DFT results

| Formula | System | Functional | Remark | Si–H bond length [Å] | Si–I bond length [Å] | Si–Si bond length to the surface [Å] | Height along the surface normal, measured from the adsorbate-free slab's topmost heavy atom [Å] |
|---|---|---|---|---|---|---|---|
| clean Si(100)-p(2×2) surface with asymmetric dimers | Si atom (in H2ISi; bonded to 2 H and I, and to Si of the surface) of reacted SiH2I2 (split into H2ISi (on Si) and I (on Si)), coverage 0.85 per nm² | r²SCAN+rVV10 | other products may be lower | 1.48 | 2.56 | 2.34 | 1.7 |